Computed values

[HISS] Ag2MnSnSe4 (space group #121), constrained to the Ag2CdSnSe4 lattice: total magnetic moment per atom = 0.62 Bohr magnetons per atom